Computed values

diamond-cubic Ge, substitutional manganese (Mn_Ge), at the measured lattice, charge -1, spin 2, about Cs symmetry, nucleus: Ge with 4 Ge at 2.42 to 2.46 Å, 4.06 Å from the atom with the most spin, mean of 2 alike by DD-PBE0 on HSE06 geometries (remark: the isotropic part lacks core polarization) → isotropic ⁷³Ge hyperfine constant -3.38 MHz, uniaxial part (A∥ − A_iso)/2 of the Ge-73 hyperfine tensor -0.25 MHz